First-principles data

crystal & space group & system & functional & remark & result \\
\hline
amorphous phase of InGaZnO4 (270 K/ps quench) & - & Ga atom (bonded to 4 O; 3.48 Å from the defect) at an O vacancy holding one H (charge -1; as H on metal; the missing O was bonded to 2 In and 2 Ga; nearest metals Ga at 1.8 Å, Ga at 2.3 Å, In at 2.5 Å, Zn at 3.4 Å and In at 3.5 Å) & r2SCAN meta-GGA & not checked against measurements; a learned potential made the glass; the structure isn't a minimum in HSE06; it may ionize in a larger cell; metals trap two of the electrons, and in HSE06 such forms are almost never as stable as charge +1; includes a lasting rearrangement of the glass; without the cell's charged background, about 0.2 eV higher per unit of positive charge; with the core hole its sign may differ & initial-state Ga 1s core-level shift (CLS) from the mean Ga binding energy in the defect-free film 0.35 eV; Ga 1s BE shift (initial state only, same atom, defective minus pristine) -0.28 eV \\
gas-phase ion-pair formation e⁻ + SiCl3(OSiMe3) → SiCl3⁻ + OSiMe3⁺ (rearranged) + e⁻ & - & - & r2SCAN-D4//ωB97X-D3(BJ) & not checked against measurements & reaction threshold energy from thermochemistry at 0 K 8.99 eV \\
As substituting for one Ru atom 0.8 Å beneath the stepped Ru(10-15) surface & - & - & rev-vdW-DF2 & this method missed its lab check on pure metals & substitution energy E_sub with AsH3 gas minus 3/2 H2 as the As reservoir and solid Ru as the Ru reservoir -1.93 eV; impurity segregation energy, E(this site) − E(same site type 3.9 Å deep) -1.93 eV \\
the reaction SiH* → H* + Si* on Mo(110) precovered with 10.7 F per nm² & - & 1.12 nm² cell & RPBE//rev-vdW-DF2 & the layer has a lower arrangement that the search missed; the layer rearranges into a higher form than its reference, and a lower one may exist; the saddle is mainly another motion than the bond's breaking & change in transition-state energy from the clean surface, with both energies relative to the gas 0.30 eV \\
helium–vanadium neutral-atom pair in isolation & - & Φ = V/V_C, with V_C the bare-nucleus Coulomb repulsion, lowest electronic state found & scalar-relativistic r2SCAN & not checked against measurements; r2SCAN's free V atom has a configuration that isn't the lowest in CCSD(T) & V(r)/[Z₁Z₂e²/(4πε₀r)] at a separation of 1.6 Å 0.00165; V(r)/[Z₁Z₂e²/(4πε₀r)] at a separation of 1.8 Å 0.000823; V(r)/[Z₁Z₂e²/(4πε₀r)] at a separation of 2 Å 0.000528; V(r)/[Z₁Z₂e²/(4πε₀r)] at a separation of 2.2 Å 0.000404; V(r)/[Z₁Z₂e²/(4πε₀r)] at a separation of 2.4 Å 0.000322 \\
amorphous mixed oxide of indium, gallium and zinc in the atomic proportions 2:3:1 & - & O atom (bonded to 1 In and 2 Ga; 3.36 Å from the defect) at interstitial H (charge -1; as a hydroxyl; nearest metals Ga at 2.5 Å, In at 2.5 Å, Ga at 2.6 Å, Ga at 3.0 Å and Ga at 3.0 Å) & r2SCAN meta-GGA & not checked against measurements; a learned potential made the glass; it may ionize in a larger cell; metals trap two of the electrons, and in HSE06 such forms are almost never as stable as charge +1; without the cell's charged background, about 0.2 eV higher per unit of positive charge; with the core hole its sign may differ & initial-state O 1s core-level shift (CLS) from the mean O binding energy in the defect-free film -0.15 eV; O 1s BE shift (initial state only, same atom, defective minus pristine) -0.44 eV \\
SiC & F-43m & B on C's site at the intrinsic stacking fault on (111), charge -1 & r2SCAN meta-GGA & - & Bader charge on B at the site closest to the fault plane -2.93 e; distance between boron and its closest atom, for B on the site nearest the fault plane 1.907 Å; boron Bader net charge away from the fault (bulk-like site) -2.93 e; shortest interatomic distance to B at a site far from the fault 1.907 Å \\
reaction CHBr2⁺(g) → CBr2⁺(g) + H(g) & - & - & ωB97M-V//ωB97X-D3(BJ) & not checked against measurements & ΔE_diss(0 K) 4.48 eV \\
gas-phase dissociation TeHPh⁺ → TePh⁺ + H & - & - & ωB97M-V//ωB97X-D3(BJ) & not checked against measurements & ΔE_diss(0 K) 2.69 eV \\
a-Si3N4 with F and NH after structural rearrangement & - & one impact of a neutral 25 eV Ar atom, incident along the normal, aimed at a point 0.1 Å from the middle of the widest gap between the top atoms, on a line that passes 0.24 Å from H 1.7 Å below the top and 0.37 Å from N 2.5 Å below the top, slab at 0 K & r2SCAN molecular dynamics & the total energy wasn't well conserved; one trajectory, not a mean; a learned potential made the glass & energy of the most energetic Si recoil in the target 1.41 eV; energy of the most energetic N recoil in the target 8.28 eV; energy of the most energetic F recoil in the target 0.63 eV; energy of the most energetic H recoil in the target 3.60 eV \\
transition state of the gas-phase reaction MoH2Cp2 + cyclo[OSiH2OSiH2OSiH2OSiH2] → MoH(OSiH2OSiH2OSiH2OSiH3)Cp2 & - & singlet path; second reactant: a molecular model of a siloxane ring of four Si; surface modeled: silica & ωB97X-D3(BJ) & - & breaking Mo–H bond length 2.31 Å; Mayer bond order (MBO) of the Mo–H bond being broken 0.23; breaking Si–O bond length 1.74 Å; Mayer bond order (MBO) of the Si–O bond being broken 0.75; forming Mo–O bond length 2.58 Å; Mo–O Mayer bond order (forming bond) 0.17 \\
surface reaction Al(CH3)3* + TaF5* ⟶ Al(CH3)3F* + TaF4* on the Al-terminated Al3Ta(110) slab & - & - & harmonic transition-state theory on optB88-vdW//rev-vdW-DF2 & the same calculation in rev-vdW-DF2 missed its lab check on barriers; further bonds break past the saddle & log10 of the forward reaction rate per site in s⁻¹ at unit coverages and 200 °C -4.3; log10 of the forward reaction rate per site in s⁻¹ at unit coverages and 300 °C -1.1; log10 of the forward reaction rate per site in s⁻¹ at unit coverages and 400 °C 1.2; log₁₀(k_−1/s⁻¹), reverse step, per site with θ = 1 for each reacting adsorbate, T = 300 °C -5.7 \\